First-principles data

We ran HISS on As on Ga's site with added H near the interface of Al2O3 on As-terminated In0.5Ga0.5As(001) (depth 8.3 Å in the In<sub>0.5</sub>Ga<sub>0.5</sub>As, upper As-terminated (001) face against Al<sub>2</sub>O<sub>3</sub>, interface 1) (remark: one site in one model; one charge is only metastable; the passivant doesn't stay bonded at the defect; the same calculation in HSE06 missed its lab check) and found that its trap energy E<sub>T</sub> − E<sub>V</sub> for the +1/0 transition, with respect to the In<sub>0.5</sub>Ga<sub>0.5</sub>As valence band is 1.02 eV and its trap energy E<sub>T</sub> − E<sub>V</sub> for the +1/-1 transition, with respect to the In<sub>0.5</sub>Ga<sub>0.5</sub>As valence band is 0.92 eV.